Pt_Si in 4H-silicon carbide [P63mc] (4H polytype, charge 0, spin 1, on the hexagonal site of Si, about Cs symmetry, nucleus: C with 3 Si at 1.85 to 1.86 Å and 1 Pt at 2.09 Å, 2.09 Å from the atom with the most spin) was studied in r2SCAN on HSE06 geometries (remark: the ground state is unsure; in a test radical the isotropic part was over 25% off the all-electron value), where its ¹³C isotropic hyperfine parameter a_iso equals 31.1 MHz and its ¹³C anisotropic hyperfine parameter b (A∥ = a + 2b) equals 10.9 MHz.
Within HSE06, O on C's site next to S on C's site in C [Fd-3m] (charge +1, spin 1/2, about Cs symmetry, nucleus: C with 4 C at 1.54 to 1.55 Å, 2.51 Å from the atom with the most spin, mean of 2 alike) is found to have a ¹³C isotropic hyperfine parameter a_iso of 14.9 MHz, a ¹³C anisotropic hyperfine parameter b (A∥ = a + 2b) of 1.46 MHz, a net spin within the atom's Voronoi cell of 0.010 electrons, a spin-up minus spin-down s occupation in the atom's PAW sphere of 0.002 electrons and a p-orbital spin population in the atom's PAW sphere of 0.006 electrons.